{"compound": "Co (cobalt)", "space_group": "Fm3̄m, cubic", "system": "interstitial B atom, ferromagnetic phase, B at its ground-state site, 6 Co in its first shell", "method": "RPBE", "energy quantum of the softest of the three localised boron vibrations with the host held fixed [meV]": 77, "ħω_2 of B in the frozen host (ω_1 ≤ ω_2 ≤ ω_3) [meV]": 77, "highest B vibrational frequency ħω in the rigid-lattice approximation [meV]": 77}
{"compound": "amorphous HfO₂ film surface with an areal OH density of 6.7/nm²", "system": "bis(2,4-dimethylpentadienyl)ruthenium adsorbed, lateral cell area: 1.19 nm²", "method": "r2SCAN+rVV10", "remark": "not checked against measurements; one patch of a glass that a learned potential made", "adsorption energy for molecular (undissociated) adsorption, negative if favourable [eV]": -1.49}
{"compound": "Cl on O's site in amorphous InGaZnO4 (cooled at 3 K/ps)", "system": "at an O site originally bonded to Ga at 1.85 Å, Zn at 1.96 Å, In at 2.16 Å, In at 2.38 Å", "method": "r²SCAN", "remark": "a learned potential made the glass; not checked against measurements; one site in one model", "energy of reaction of ½Cl₂ with the oxygen vacancy of charge 0 to give a filled site of charge +1 (Fermi level at the bottom of the conduction band, negative if energetically favourable) [eV]": -1.04, "energy of reaction of ½Cl₂ with the oxygen vacancy of charge +2 to give a filled site of charge +1 (Fermi level at the bottom of the conduction band, negative if energetically favourable) [eV]": -2.30}
{"compound": "Ru_4 cluster on the clean m-ZrO₂(1̄11) surface", "system": "lowest-energy isomer identified, without surface reaction", "method": "PBEsol", "remark": "the same calculation in r2SCAN+rVV10 missed its lab check", "per-atom energy with the bulk metal as zero [eV]": 2.86, "mean adsorption energy per atom relative to free atoms (positive = exothermic) [eV]": 4.90, "reaction energy for dissociation into adsorbed fragments of 2 and 2 atoms [eV]": 2.54}
{"compound": "amorphous phase of In-Ga-Zn-O with 2:1:1 cation stoichiometry", "system": "Zn atom (bonded to 4 O; to 5 O without the defect; 2.11 Å from the defect) at interstitial H (charge -1; as a hydroxyl; nearest metals Zn at 2.1 Å, Zn at 2.3 Å, Ga at 2.3 Å, In at 2.7 Å and In at 3.0 Å)", "method": "LAK on r2SCAN geometries", "remark": "such values missed their lab check; a learned potential made the glass; it may ionize in a larger cell; metals trap two of the electrons, and in HSE06 such forms are almost never as stable as charge +1", "nuclear quadrupole coupling constant C_Q of ⁶⁷Zn [MHz]": 22.3}
{"compound": "amorphous In-Ga mixed oxide with a molar In-to-Ga ratio of 1:1", "system": "O atom (bonded to 1 In and 2 Ga; 3.98 Å from the defect) at an O vacancy holding two H (charge 0; as two H on metals; the missing O was bonded to 2 In and 1 Ga; nearest metals Ga at 1.9 Å, In at 2.1 Å, In at 2.2 Å, Ga at 3.6 Å and In at 3.7 Å)", "method": "r²SCAN", "remark": "not checked against measurements; a learned potential made the glass; with the core hole its sign may differ", "initial-state oxygen 1s core-electron binding energy minus its mean value in the film without defects [eV]": -0.11, "initial-state ΔBE(O 1s) vs. the same atom without the defect [eV]": -0.12}
{"compound": "two-atom system of uncharged He and Sr in free space", "system": "lowest state found, E(AB) − E(A) − E(B)", "method": "scalar-relativistic PBE0", "remark": "not checked against measurements", "V(r = 1.3 Å) [eV]": 8.807, "V(r = 1.4 Å) [eV]": 6.199, "V(r = 1.5 Å) [eV]": 4.374, "V(r = 1.6 Å) [eV]": 3.109, "V(r = 1.8 Å) [eV]": 1.645, "V(r = 2 Å) [eV]": 0.960}
{"compound": "bare (100) face of TiN", "system": "C atom (bonded to 3 H and Al; one of 2 alike) of intact adsorbed AlMe2(OiPr), θ = 0.86 nm⁻²", "method": "r2SCAN on r2SCAN+rVV10 geometries", "ground-state Bader charge of C [e]": -0.76}
{"compound": "Br atom transfer from adsorbed SiBrI₃ to the Si-terminated Mo₃Si(110) surface, leaving SiI₃*", "method": "r2SCAN+rVV10//rev-vdW-DF2", "remark": "not checked against measurements", "Δ_rE for separately adsorbed species [eV]": -0.36}
{"compound": "CH₃C(CH₃)NH_ads on molybdenum (321)", "method": "rev-vdW-DF2", "remark": "this method missed its lab check", "adsorbate binding energy (negative = attractive) [eV]": -2.37, "formation energy (gas-phase references: CH₄, NH₃, H₂) [eV]": 0.76}
{"compound": "aqueous [Zn(C2H3N)(H2O)5]²⁺", "system": "octahedral, singlet, ligand bound by 1 N; ligand, in any protonation state: acetonitrile", "method": "ωB97M-V/SMD//B3LYP-D4 with no outer waters", "HOMO eigenvalue [eV]": -12.057, "LUMO eigenvalue (state may have diffuse character) [eV]": 0.333, "continuum solvation energy [kJ/mol]": -829.9, "dipole moment relative to the centre of mass [D]": 5.22}
{"compound": "diamond cubic Si", "space_group": "Fd-3m", "system": "Ga on Si's site next to In on Si's site, charge -1, spin 1/2, about C3v symmetry, nucleus: Si with 4 Si at 2.35 to 2.36 Å, 3.65 Å from the atom with the most spin, mean of 3 alike", "method": "PBEsol on HSE06 geometries", "net spin within the atom's Voronoi cell [electrons]": 0.032}
{"compound": "elementary step HCN* + * → CN* + H* on tetragonal WSi₂(112) with Si termination", "method": "harmonic transition-state theory on rev-vdW-DF2", "remark": "this method missed its lab check on barriers; the surface itself rearranges", "log10(k_1/s⁻¹), forward step, T = 200 °C": 1.1, "log10(k_1/s⁻¹), forward step, T = 300 °C": 3.3, "log10(k_1/s⁻¹), forward step, T = 400 °C": 4.9}
{"compound": "porous organosilica glass (SiCOH) with Me/Si = 2/3 (simulation cell: Si₂₇C₁₈O₄₅H₅₄)", "system": "reaction Si-CH3 + NH3 → Si-NH2 + CH4 of one molecule with one Si-CH3 bond, at one 1.84 Å bond picked for a low transition state and for a low product, with the attacked Si bonded to 3 O and 1 C, and the leaving C to 3 H and 1 Si at angles of 111°, 111° and 111° to the bond", "method": "transition-state theory on r2SCAN+rVV10", "remark": "not checked against measurements; the glass is a bond-switching model; may be several orders of magnitude too high; no tunnelling or back reaction", "decadic logarithm of the rate coefficient in s⁻¹ for a molecule in the site neighbouring the bond at 25 °C": -26.8, "log10 per-bond rate (s⁻¹, equilibrated with 1 bar of gas, 25 °C)": -27.1}
{"compound": "clean (111) surface of iridium", "system": "surface Ir atom (bonded to 9 Ir, and to O of the adsorbate; level with the adsorbate-free surface's top heavy atom) beside intact adsorbed iPrOH, θ = 0.98 nm⁻²", "method": "r2SCAN on r2SCAN+rVV10 geometries", "ground-state Bader charge of Ir [e]": 0.12, "QTAIM charge of Ir in the presence of the core hole, including the hole's charge [e]": -0.04}
{"compound": "pseudomorphic silver monolayer on tungsten (110)", "method": "r2SCAN+rVV10", "remark": "the clean slab's structure differs between functionals; the added element's arrangement is assumed", "E_vac − E_F [eV]": 4.54}
{"compound": "Ga vacancy near the interface of Al2O3 on GaN(0001)", "system": "GaN side of interface 1, the Ga-face (0001) of GaN facing Al₂O₃, 0.8 Å in, 3 N and 1 O neighbours", "method": "TASK", "remark": "one site in one model; one charge is only metastable; the defect moves or rebonds away from this site; includes a wider rearrangement of the stack; not converged with the cell's size; the same calculation in HSE06 missed its lab check", "+4/+3 CTL relative to the GaN VBM [eV]": -0.43}
{"compound": "Cu (copper)", "space_group": "Fm3̄m, cubic", "system": "decohesion at a (111) layer of cadmium atoms substituting for copper, Γ_Cd = 4.52 nm⁻² (1 per 4 primitive 2D cells), cell charge q = 0, cleaved between atomic planes spaced by 2.06 Å", "method": "r²SCAN", "remark": "not checked against measurements", "relaxed work of separation W_sep (both surfaces combined) [J m-2]": 2.35}
{"compound": "the gas-phase ion-pair formation e⁻ + PI → P⁺ + I⁻ + e⁻", "method": "PBE0-D3(BJ)//ωB97X-D3(BJ)", "remark": "not checked against measurements", "minimum energy thermochemically required for the reaction at 0 K [eV]": 9.88}
{"compound": "gaseous AgCl(CO)", "system": "name: carbonylchlorosilver", "method": "binary-encounter-Bethe (BEB) theory on Hartree-Fock orbitals with an ωB97M-V threshold", "remark": "not checked against measurements; Hartree-Fock's electronic state may differ from DFT's", "electron-impact total ionization cross section (TICS) at 10 eV [Å²]": 0.0211, "electron-impact total ionization cross section (TICS) at 12 eV [Å²]": 0.769, "electron-impact total ionization cross section (TICS) at 15 eV [Å²]": 1.97, "electron-impact total ionization cross section (TICS) at 20 eV [Å²]": 4.04, "electron-impact total ionization cross section (TICS) at 30 eV [Å²]": 7.22, "electron-impact total ionization cross section (TICS) at 50 eV [Å²]": 9.96}
{"compound": "reaction 1/2 [RhCl(PF3)2]2(g) + 1/4 [AlH(CH3)2]2(g) → Rh(s) + 1/2 Al(CH3)Cl2(g) + 2 PF3(g) + 1/2 CH4(g)", "method": "optB88-vdW//rev-vdW-DF2", "remark": "this method missed its lab check, putting depositions too far uphill", "reaction energy from total electronic energies [eV]": -0.17, "ΔG at 200 °C with each gas at 1 bar [eV]": -1.96, "ΔG at 300 °C with each gas at 1 bar [eV]": -2.31, "ΔG at 400 °C with each gas at 1 bar [eV]": -2.65}
{"compound": "product adduct of the vapor-phase abstraction step RhF₆ + H → RhF₅ + HF", "system": "triplet state", "method": "ωB97X-D3(BJ)", "r_Rh–F (bond cleaved in the reaction) [Å]": 2.17, "Mayer bond order for the rhodium–fluorine bond that undergoes cleavage in the reaction": 0.31, "hydrogen–fluorine distance for the bond that the reaction forms [Å]": 0.95, "Mayer bond order (MBO) of the H–F bond created during the reaction": 0.89}
{"compound": "bare ruthenium(0001)", "system": "reaction HfCpCl3 → Hf(C5H5)Cl2* + Cl* (HfCpCl3 = trichloro(cyclopentadienyl)hafnium) at a full inhibitor layer of (dimethylamino)trimethylsilane (bound by SiMe3(NMe2) → SiC5H14N* + ½ H2; 1.9 per nm²), A = 1.57 nm², P = 10 Pa", "method": "transition-state theory on rev-vdW-DF2//r2SCAN+rVV10", "remark": "not checked against measurements; from a constrained structure, not a true saddle; the inhibitors move aside, over an unknown barrier; the product can fall back, so it assumes a further step that takes 1 s; the top may be a constrained point on the way into the layer; with estimated vibrations", "log10 of net reaction events per site per second at 150 °C, disregarding competing reactions": -4.7, "log10 of net reaction events per site per second at 250 °C, disregarding competing reactions": -6.4, "log10 of net reaction events per site per second at 350 °C, disregarding competing reactions": -7.7}
{"compound": "gaseous RhCl2(NH2)", "system": "name: amidodichlororhodium", "method": "ωB97M-V without VV10//ωB97X-D3(BJ)", "remark": "not checked against measurements; a ground state's spin is unsure", "static isotropic electronic polarizability α_iso [Å³]": 11.9}